Simulation summary

Q: What does r2SCAN+rVV10 give for trigonal Hf₄Lu₂SrS₁₂ [P3̄1m, trigonal]?
A: The mass density is 5.51 g/cm³, the decomposition energy (negative if stable) is 32 meV per atom and the cohesive energy is 5.94 eV atom⁻¹.

Q: What does HSE06 give for monoclinic SmKP₂S₆ [P2₁, monoclinic] (remark: 4f levels left out)?
A: The calculated Eg (direct) is 3.61 eV.

Q: What does r²SCAN give for NdIr2 [Fd-3m]?
A: The elastic shear modulus is 81 GPa and the E is 215 GPa.

Q: What does r2SCAN+rVV10 give for monoclinic Ti₆BiPb₁₇O₃₆ [Cm, monoclinic]?
A: The E_f is -1.77 eV atom⁻¹.

Task: estimate the HSE06 result for SrCu2TiO4 [P-1].
Answer: E_f -2.13 eV atom⁻¹

Q: What does r²SCAN give for Pr2O2Te [I4/mmm] (remark: 4f moments left out)?
A: The net magnetization is 0.00 μ_B/atom.

Q: What does r²SCAN give for Bi2O3 [P-43n]?
A: The calculated band-gap energy is 1.17 eV.
Experiment gives Bi2O3 (tetragonal) a band gap of 2.78 eV.

Task: estimate the r2SCAN+rVV10 result for rhombohedral GaZnSbTe [R3m, rhombohedral].
Answer: cell volume per atom 28.3 Å3/atom